Calculated properties

adsorbate-free Pt(111), O atom (bonded to 3 Pt of the surface) of reacted N2O (split into N2 (on Pt) and O (on Pt)), surface coverage 0.94 nm⁻²
functional: r2SCAN ΔSCF on r2SCAN+rVV10 geometries
remark: not checked against measurements; other products may be lower
O 1s binding energy shift relative to O bonded to N in gas-phase N2O (work function of the adsorbate-free surface added): -6.08 eV
O 1s BE shift, initial-state part (adsorbate-free surface WF added, reference: O bonded to N in gas-phase N2O): 0.10 eV
electronic relaxation part of the work-function-corrected oxygen 1s XPS shift vs. O attached to N in N2O vapour (Φ of the adsorbate-free surface added): -6.18 eV

amorphous In-Ga-Zn oxide (In:Ga:Zn = 1:2:1), O atom (neighbours Ga at 1.82 Å (which has 4 O), In at 2.12 Å (6 O), In at 2.19 Å (5 O)), defect-free, quenched sample 8
functional: HSE06 ΔSCF on r2SCAN geometries
remark: not checked against measurements; a learned potential made the glass
XPS chemical shift ΔEb of the O 1s level relative to its mean in the defect-free film: -0.53 eV

pristine bixbyite-type In2O3(111), O atom (bonded to C, and to In of the surface; accepting an H bond from O) of intact adsorbed acetylacetone (enol), surface coverage 0.56 nm⁻²
functional: HSE06 ΔSCF on r2SCAN+rVV10 geometries
remark: not checked against measurements; at best metastable, as a reacted form is lower
O 1s XPS chemical shift from O bound to C in gas-phase acetylacetone (Hacac): -1.04 eV

bare non-crystalline Al2O3, O atom (bonded to H and C; donating an H bond to O) of intact adsorbed acetic acid, surface coverage 0.90 nm⁻²
functional: r2SCAN ΔSCF on r2SCAN+rVV10 geometries
remark: not checked against measurements; one small patch, and a learned potential made the glass; at best metastable, as a reacted form is lower
O 1s binding energy shift relative to O bonded to H and C in gas-phase AcOH: -0.12 eV
initial-state O 1s binding-energy shift referenced to O with H and C neighbors in gas-phase AcOH: 1.33 eV
ΔE_final O 1s vs. O bonded to H and C in AcOH vapour: -1.45 eV

W(110)/a-Al2O3/W(110) MIM structure with 6.2 added oxygen atoms per nm², O atom (bonded to 1 Al at 1.84 Å and 3 W at 2.10 to 2.21 Å; 3.3 Å from the defect's centre; 1.3 Å outside the electrode's outer plane) at an O vacancy (1.4 Å outside the electrode's outer plane) in a stack
functional: LAK ΔSCF on r2SCAN geometries
remark: atoms' shifts narrowly missed their lab check; one small model of the interface; the stack has a lower, rebuilt form; the shift's zero is unsure by a few tenths of an eV
ΔEB(O 1s) relative to the mean EB 3 to 5.5 Å from the metal in amorphous Al2O3 without the defect: -0.74 eV

amorphous In-Ga-Zn-O (In:Ga:Zn = 10:1:1), O atom (neighbours Ga at 1.88 Å (which has 4 O), In at 2.17 Å (5 O), Zn at 2.25 Å (4 O), In at 2.33 Å (6 O); 2.38 Å from the defect) at an O vacancy holding one H (charge +1; as H on metal; the missing O was bonded to 2 Ga and 1 Zn; nearest metals Ga at 1.8 Å, Zn at 1.9 Å, Ga at 2.8 Å, Ga at 3.2 Å and In at 3.5 Å)
functional: LAK ΔSCF on r2SCAN geometries
remark: not checked against measurements; a learned potential made the glass; without the cell's charged background, about 0.2 eV higher per unit of positive charge
XPS chemical shift ΔEb of the O 1s level relative to its mean in the defect-free film: 0.63 eV

adsorbate-free Mo(110), O atom (bonded to C and Hf) of intact adsorbed Hf(OiPr)4, surface coverage 0.65 nm⁻²
functional: RPBE ΔSCF on r2SCAN+rVV10 geometries
remark: not checked against measurements; a charge-transfer final state, so the main line may lie higher
core-level O 1s binding-energy shift (relative to O bonded to C and Hf in gaseous Hf(OiPr)4, after adding the adsorbate-free surface's work function): -0.48 eV

a-In-Zn-O (cation ratio In:Zn = 1:2), random atom, no defects
functional: LAK ΔSCF on r2SCAN geometries
remark: not checked against measurements; a learned potential made the glass
mean O 1s binding-energy shift of the 6 sites coordinated by 3 In and 1 Zn, referenced to the mean for O in the defect-free film: 0.01 eV
mean O 1s binding-energy shift of the 19 sites coordinated by 1 In and 3 Zn, referenced to the mean for O in the defect-free film: 0.06 eV
O 1s core-level shift (CLS) averaged over the 3 sites with 4 Zn as bonded neighbours and referenced to the mean O binding energy in the defect-free film: 0.33 eV
ΔEB(Zn 2p) relative to the Zn average in the defect-free film (mean of 14 sites): 0.11 eV
Eb(Zn 2p, lowest of 14 sites) − Eb(Zn 2p, defect-free film mean): -0.17 eV
highest Zn 2p core-level shift among 14 sites, relative to the mean Zn 2p binding energy of the defect-free film: 0.64 eV